Computed values

Task: estimate the HISS result for interstitial N in InGaZnO4 (space group P2/m) (with its cations ordered, net spin 0 μB at charge +5 and 1 μB at charge +4) (remark: one charge is never the lowest (negative U); an unsure charge correction; such values missed their lab check).
Answer: relaxation energy (charge +5, from the geometry of charge +4) 1.96 eV, Huang Rhys factor (charge +5, from the geometry of charge +4) 57, effective phonon energy (charge +5, along the +5/+4 configuration coordinate) 32 meV, relaxation energy (charge +4, from the geometry of charge +5) 1.66 eV, Huang Rhys factor (charge +4, from the geometry of charge +5) 47 and effective phonon energy (charge +4, along the +5/+4 configuration coordinate) 33 meV

Q: What does r²SCAN give for the Sr–N complex (Sr_Hf–N_O) in m-HfO2 (charge +3, at a 3-fold site of O, C1 symmetry, local vibrational mode: the highest of 2, mainly a stretch of O-N) (remark: its lab check passed, but had no case like this)?
A: The harmonic wavenumber is 1314 cm-1, the harmonic wavenumber (¹⁵N in place of ¹⁴N at the defect's N) is 1288 cm-1 and the harmonic wavenumber (¹⁸O in place of ¹⁶O at an O 1.25 Å from the defect's N) is 1287 cm-1.

Q: What does rev-vdW-DF2//r2SCAN+rVV10 give for an inhibitor layer of phenol (bound by phenol → C6H5O* + H*, opening a bond of the surface) on methylated amorphous SiO2 with 2.8 Si-CH3/nm² and 1.4 OH/nm² (model of SiOCH) (surface cell area 1.45 nm²) (remark: r2SCAN+rVV10 missed its lab check on layers' densities and losses; one patch of a glass that a learned potential made; the slab may have a lower form; this layer may not form)?
A: The saturation coverage (until sites run out or further molecules gain over 0.5 eV less than the first) is 3.4 molecules per nm².

Q: What does r2SCAN+rVV10 give for the etch step (*Si)2(*SiI)SiI + I(g) → (*Si)2SiI2 + *SiI• (I• breaking the Si-Si dimer bond) on Si(100)-(2×1) surface with every surface dimer terminated by one I per atom (1.18 nm² supercell) (remark: not checked against measurements; includes the strain of a crowded layer; without the halogen atom's spin-orbit coupling)?
A: The adsorption energy before reaction (negative if bound) is -0.55 eV.

Q: What does PBEsol on rescaled r2SCAN geometries give for the Ru_Cu-B_i pair in Cu (space group Fm-3m) (108-site supercell, pair separation 4.09 Å, 1 common host neighbor, B coordinated by 6 Cu) (remark: not checked against measurements; the lone B has another site of nearly the same energy; may not be converged with the k-mesh)?
A: The binding energy (positive if they attract) is 0.024 eV.

Task: estimate the HSE06 on r2SCAN geometries result for Te substituting for As at the Ga core of a 30° Shockley partial in GaAs (space group F-43m) (Burgers vector 1/6⟨112⟩, line along ⟨110⟩, glide plane (111), core structure: glide set, with its core atoms paired along the line, one defect per 16.0 Å of line) (remark: the same calculation in r2SCAN missed its lab check in Si; includes the potential of a charged line, which depends on the cell).
Answer: binding energy to the dislocation (positive if they attract, charge +1) 0.42 eV

Q: What does r2SCAN on r2SCAN+rVV10 geometries give for a Si atom (in H6NSi3; bonded to 2 H and N, and to Mo of the surface) of reacted trisilylamine (split into H6NSi3 (on Mo and O) and 3 × H (on Mo)) on half-monolayer (2×1) phase of O in triply coordinated sites on Mo(110) (surface coverage 0.89 nm⁻²) (remark: other products may be lower)?
A: The Bader charge of Si (ground state) is 1.92 e, the Bader charge of Si (with the core hole, counting its charge) is 1.29 e and the adsorbate's gain of Bader electrons with the core hole (which overstates the charge transfer) is 0.81.

Q: What does LAK on r2SCAN geometries give for an In atom (bonded to 5 O; 3.22 Å from the defect) at interstitial H (charge -1; as H on metal; nearest metals In at 1.9 Å, In at 1.9 Å, Ga at 2.8 Å, Ga at 2.9 Å and In at 3.2 Å) in amorphous indium gallium zinc oxide with an atomic ratio of In:Ga:Zn = 4:2:3 (remark: such values missed their lab check, which had only other elements; a learned potential made the glass; usually not the lowest form at this charge)?
A: The quadrupole coupling C_Q of ¹¹⁵In is -232 MHz.

Task: estimate the LDA on PBEsol geometries result for randomly placed B atoms on Si sites in NiSi2 (space group Fm-3m) (2.9 per 100 lattice sites, or 4% of the Si sites).
Answer: density of states at the Fermi level 0.25 states/(eV atom)

Q: What does PBE0-D3(BJ)//ωB97X-D3(BJ) give for gaseous OsCp (name: (cyclopentadienyl)osmium) (remark: a structure keeps a stray imaginary mode)?
A: The vertical ionization energy is 6.09 eV.

Task: estimate the CCSD(T)//ωB97X-D3(BJ) result for gaseous BMeI2 (name: diiodo(methyl)borane) (remark: not checked against measurements).
Answer: adiabatic ionization energy (the cation is rearranged) 9.13 eV, vertical electron affinity 0.30 eV, adiabatic electron affinity 0.80 eV and anion vertical detachment energy 1.59 eV

Task: estimate the rev-vdW-DF2//r2SCAN+rVV10 result for HfCl4 adsorbed on hydroxylated α-Al2O3(1-102), with 4.1 terminal OH and 4.1 bridging OH per nm² (coverage 0.82 per nm², intact) (remark: not checked against measurements; a bond of the surface opens).
Answer: adsorption energy (negative if bound) -2.82 eV

Q: What does r2SCAN+rVV10 give for the reaction TiCl2* + F* + HCl(g) → TiCl3* + HF(g) at a top Ti atom (originally bonded to 4 O and 2 F) on fluorinated anatase TiO2(101), with 10.3 F per nm² (1.16 nm² cell) (remark: not checked against measurements; a state may be metastable)?
A: The reaction energy of the ligand's uptake is 1.53 eV.

Q: What does rev-vdW-DF2 give for Al(N(CH3)2)(Me-amd)* → Al(N(CH3)2)* + Me-amd* on the Al/Ir-terminated IrAl(110) surface (Me-amd: N,N'-dimethylacetamidinate) (remark: this method missed its lab check; DFT didn't follow the whole path)?
A: The activation barrier from the adsorbed reactant is 0.94 eV.

Q: What does HSE06 on r2SCAN+rVV10 geometries give for Al0.75Sc0.25N (wurtzite), In content 12.5% of cation sites (fully relaxed, one Al30Sc12In6N48 SQS, lowest unconstrained polarization switching pathway found for 48 f.u.)?
A: The calculated band gap (at the transition state) is 3.76 eV.

Task: estimate the LAK on r2SCAN geometries result for an O atom (bonded to 2 Ga and 1 Zn at 1.83 to 1.94 Å) in Ga-Zn-O in the amorphous phase (Ga:Zn at. ratio 2:1) (no defects, quench #2) (remark: such values missed their lab check; a learned potential made the glass).
Answer: quadrupole coupling C_Q of ¹⁷O 2.80 MHz

Task: estimate the harmonic transition-state theory on r2SCAN+rVV10//rev-vdW-DF2 result for the reaction SiI* → I* + Si* on Ru/Si-terminated CsCl-type RuSi(110) (remark: the same calculation in rev-vdW-DF2 missed its lab check on barriers).
Answer: log10 of the forward rate constant in s⁻¹ (200 °C) 8.1, log10 of the forward rate constant in s⁻¹ (300 °C) 8.9, log10 of the forward rate constant in s⁻¹ (400 °C) 9.4 and log10 of the backward rate constant in s⁻¹ (300 °C, per site at unit coverages) 8.6

Task: estimate the r²SCAN result for Pd replacing Si (Pd_Si) in 4H-SiC (hexagonal Si site, spin moment 0 μB in charge state +2 and 1 μB in charge state +1) (remark: such barriers missed their lab check, and real ones can be far lower).
Answer: classical capture barrier from the configuration-coordinate curves (hole capture at charge +1) 0.01 eV and Marcus capture barrier (hole capture at charge +1) 0.01 eV

Task: estimate the r2SCAN+rVV10 result for tetrakis(dimethylamido)hafnium adsorbed on a full inhibitor layer of trimethoxy(propyl)silane (bound by Si(nPr)(OMe)3 → SiC6H15O3* + ½ H2; 1.9 per nm²) on clean (0001) facet of Ru (surface cell area 1.57 nm²) (remark: not checked against measurements).
Answer: molecular adsorption energy (negative if bound) -0.79 eV

Task: estimate the scalar-relativistic MP2 result for an isolated pair of neutral Ti and Mn atoms (lowest electronic state found, relative to the separate atoms) (remark: not checked against measurements; far from CCSD(T), as second order isn't enough).
Answer: interaction energy (1 Å apart) 45.36 eV, interaction energy (1.1 Å apart) 21.53 eV and interaction energy (1.2 Å apart) 6.611 eV

Q: What does r2SCAN+rVV10 give for an O atom (bonded to O, and to Si of the surface; one of 2 alike) of intact adsorbed O3 on clean NiSi(010) (Pnma setting, b the shortest axis) (surface coverage 0.89 nm⁻²) (remark: the thin slab distorts; the surface is metastable, as it has a lower form; at best metastable, as a reacted form is lower)?
A: The bond length O-O is 1.47 Å, the bond length O-Si (to the surface) is 1.70 Å and the height above the adsorbate-free surface's top heavy atom is 1.6 Å.